Computed values

Task: estimate the LAK on r2SCAN geometries result for an O atom (bonded to 1 In and 2 Ga at 1.83 to 2.02 Å) in amorphous In-Ga oxide (In:Ga = 1:1) (defect-free, quenched sample 7) (remark: such values missed their lab check; a learned potential made the glass).
Answer: C_Q(¹⁷O) 4.74 MHz

Q: What does HSE06 on r2SCAN geometries give for an O atom (bonded to 3 In; 2.59 Å from the defect) at an O vacancy holding one H (charge +1; as H on metal; the missing O was bonded to 2 In and 2 Ga; nearest metals Ga at 1.9 Å, In at 2.3 Å, Ga at 2.4 Å, In at 2.5 Å and Ga at 3.4 Å) in amorphous In-Ga oxide (In:Ga = 3:1) (remark: such values missed their lab check; a learned potential made the glass; the structure isn't a minimum in HSE06; includes a lasting rearrangement of the glass)?
A: The C_Q(¹⁷O) is 5.04 MHz.

Task: estimate the LAK on r2SCAN geometries result for an O atom (bonded to 3 Ga; 2.64 Å from the defect) at interstitial H (charge +1; as a hydroxyl; nearest metals Zn at 2.3 Å, Ga at 2.3 Å, Zn at 2.8 Å, Ga at 2.9 Å and Ga at 3.0 Å) in amorphous In-Ga-Zn-O (In:Ga:Zn = 1:3:2) (remark: such values missed their lab check; a learned potential made the glass; includes a lasting rearrangement of the glass).
Answer: C_Q(¹⁷O) 3.40 MHz

Q: What does LAK on r2SCAN geometries give for an O atom (bonded to 1 Ga and 3 Zn at 1.84 to 2.28 Å) in amorphous Ga-Zn oxide (Ga:Zn = 1:1) (defect-free, quenched sample 4) (remark: such values missed their lab check; a learned potential made the glass)?
A: The C_Q(¹⁷O) is -3.15 MHz.

Q: What does HSE06 on r2SCAN geometries give for an O atom (bonded to 3 In; 2.98 Å from the defect) at interstitial H (charge -1; as a hydroxyl; nearest metals In at 2.5 Å, In at 2.5 Å, In at 2.5 Å, Ga at 2.9 Å and Ga at 3.1 Å) in a-InGaO (In:Ga = 1:2) (remark: such values missed their lab check; a learned potential made the glass; metals trap two of the electrons, and in HSE06 such forms are almost never as stable as charge +1; includes a lasting rearrangement of the glass)?
A: The C_Q(¹⁷O) is 5.32 MHz.

Task: estimate the DFT-r2SCAN result for an O atom (bonded to 2 Ga and 2 Zn; to 2 Ga and 1 Zn without the defect; 3.23 Å from the defect) at an O vacancy holding one H (charge -1; as H on metal; the missing O was bonded to 1 Ga and 3 Zn; nearest metals Ga at 1.8 Å, Zn at 2.1 Å, Zn at 2.2 Å, Zn at 2.8 Å and Zn at 3.2 Å) in a-GaZnO (Ga:Zn = 1:2) (remark: such values missed their lab check; a learned potential made the glass; metals trap two of the electrons, and in HSE06 such forms are almost never as stable as charge +1; the sign means little, as η is near 1).
Answer: C_Q(¹⁷O) 2.45 MHz and EFG asymmetry parameter η 0.99

Task: estimate the r2SCAN with semicore states result for an O atom (bonded to 3 In and 1 Ga at 1.89 to 2.33 Å) in a-InGaO (In:Ga = 1:5) (pristine structure from quench run 5) (remark: such values missed their lab check; a learned potential made the glass).
Answer: C_Q(¹⁷O) -3.62 MHz

Q: What does LAK on r2SCAN geometries give for an O atom (bonded to 2 Ga and 1 Zn at 1.83 to 2.06 Å) in amorphous In-Ga-Zn-O (In:Ga:Zn = 3:2:1) (pristine structure from quench run 7) (remark: such values missed their lab check; a learned potential made the glass; the sign means little, as η is near 1)?
A: The C_Q(¹⁷O) is -3.11 MHz.

Task: estimate the DFT-r2SCAN result for an O atom (bonded to 3 In; 2.90 Å from the defect) at an O vacancy holding one H (charge -1; as H on metal; the missing O was bonded to 3 In and 1 Zn; nearest metals In at 1.7 Å, Zn at 1.7 Å, In at 2.1 Å, In at 2.5 Å and Ga at 3.6 Å) in InGaZnO4 in the amorphous state (remark: such values missed their lab check; a learned potential made the glass; it may ionize in a larger cell; metals trap two of the electrons, and in HSE06 such forms are almost never as stable as charge +1).
Answer: C_Q(¹⁷O) 4.76 MHz and EFG asymmetry parameter η 0.65

Task: estimate the LAK on r2SCAN geometries result for an O atom (bonded to 2 Ga and 1 Zn; 3.45 Å from the defect) at interstitial H (charge +1; as a hydroxyl; nearest metals Ga at 2.5 Å, Ga at 2.6 Å, Ga at 3.1 Å, Ga at 3.4 Å and Ga at 3.5 Å) in a-GaZnO (Ga:Zn = 5:1) (remark: such values missed their lab check; a learned potential made the glass).
Answer: C_Q(¹⁷O) 5.67 MHz

Q: What does r2SCAN with semicore states give for an O atom (bonded to 3 In at 2.01 to 2.03 Å) in a-InGaO (In:Ga = 2:1) (pristine structure from quench run 6) (remark: such values missed their lab check; a learned potential made the glass)?
A: The C_Q(¹⁷O) is 5.31 MHz.

Task: estimate the DFT-r2SCAN result for an O atom (bonded to 4 Zn; 2.75 Å from the defect) at an O vacancy (charge +2; the missing O was bonded to 2 In and 2 Zn; nearest metals Zn at 2.3 Å, Zn at 2.4 Å, In at 2.4 Å, In at 2.7 Å and Zn at 2.9 Å) in a-InZnO (In:Zn = 1:5) (remark: such values missed their lab check; a learned potential made the glass).
Answer: C_Q(¹⁷O) 2.43 MHz and EFG asymmetry parameter η 0.86

Q: What does HSE06 on r2SCAN geometries give for an O atom (bonded to 1 In, 2 Ga and 1 Zn; 3.36 Å from the defect) at interstitial H (charge -1; as H on metal; nearest metals Ga at 1.8 Å, In at 1.9 Å, Ga at 2.8 Å, Ga at 3.0 Å and Zn at 3.2 Å) in amorphous In-Ga-Zn-O (In:Ga:Zn = 1:4:1) (remark: such values missed their lab check; a learned potential made the glass; usually not the lowest form at this charge)?
A: The C_Q(¹⁷O) is -3.63 MHz.

Task: estimate the HSE06 on r2SCAN geometries result for an O atom (bonded to 2 In and 2 Zn; 3.47 Å from the defect) at an O vacancy (charge +2; the missing O was bonded to 2 In and 2 Zn; nearest metals Zn at 2.2 Å, In at 2.5 Å, Zn at 2.6 Å, In at 2.6 Å and Zn at 3.3 Å) in a-InZnO (In:Zn = 1:2) (remark: such values missed their lab check; a learned potential made the glass).
Answer: C_Q(¹⁷O) 2.18 MHz

Task: estimate the DFT-r2SCAN result for an O atom (bonded to 2 In and 1 Ga; 3.74 Å from the defect) at an O vacancy (charge 0; the missing O was bonded to 1 In and 2 Ga; nearest metals Ga at 1.6 Å, In at 1.7 Å, Ga at 2.8 Å, Ga at 3.2 Å and Ga at 3.6 Å) in amorphous In-Ga-Zn oxide (In:Ga:Zn = 2:3:1) (remark: such values missed their lab check; a learned potential made the glass; includes a lasting rearrangement of the glass).
Answer: C_Q(¹⁷O) 5.34 MHz and EFG asymmetry parameter η 0.29

Task: estimate the LAK on r2SCAN geometries result for an O atom (bonded to 2 In and 1 Zn; 3.02 Å from the defect) at two interstitial H from a split H2 (charge 0; as one H on metal and a hydroxyl; the metals nearest to either H are Zn at 1.6 Å, In at 2.7 Å, In at 2.8 Å, Zn at 2.8 Å and In at 3.1 Å) in amorphous In-Ga-Zn-O (In:Ga:Zn = 2:1:2) (remark: such values missed their lab check; a learned potential made the glass; the sign means little, as η is near 1).
Answer: C_Q(¹⁷O) -2.70 MHz